Simulation summary

Calculations on the gas-phase ligand exchange Rh(hfac)(CO)2 + SiH(CH3)3 → RhH(CO)2 + Si(CH3)3(OC(CF3)(CHC(CF3)(O))) (hfac: hexafluoroacetylacetonate) with transition-state theory with Eckart tunneling on ωB97M-V//ωB97X-D3(BJ) (remark: not checked against measurements) yield a log10 of the reaction probability per collision (100 °C, high-pressure limit) of -18.5, a log10 of the reaction probability per collision (200 °C, high-pressure limit) of -15.9, a log10 of the reaction probability per collision (300 °C, high-pressure limit) of -14.2 and a log10 of the reaction probability per collision (400 °C, high-pressure limit) of -13.0.